First-principles data

Compound & System & Functional & Remark & Activation barrier (from the adsorbed state) [eV] & Transition-state energy (relative to the separated reactants) [eV] \\
\hline
low-cristobalite SiO2(101) carrying 4.9 single (Q³) SiOH groups per 100 Å² & reaction Mg-O-H* + SiMe3(NMe2) → Mg-O-SiMe3* + HNMe2 (next cycle's ligand exchange; following O-H* + MgCp2 → O-Mg(C5H5)* + CpH and then O-Mg(C5H5)* + H2O → O-Mg(OH)* + CpH; the grafted Mg is bonded to two O and one OH of the surface), slab area 1.63 nm² per cell & HSE06-D3(BJ)//r2SCAN+rVV10 with a ωB97M-V cluster correction & r2SCAN+rVV10 missed its lab check on barriers; a higher saddle may lie on the way; the reference surface relaxed to a lower form; the saddle covers only part of the step; the starting fragment isn't quite the equation's & 0.52 & -0.46 \\